First-principles data

HSE06 gives monoclinic ordered Mg0.25Hg0.75S (C2/m) a calculated band-gap energy of 1.33 eV.
HSE06+D3 predicts that C5FeO5 (C2/c) (at 3 GPa) has a calculated band-gap energy of 4.74 eV.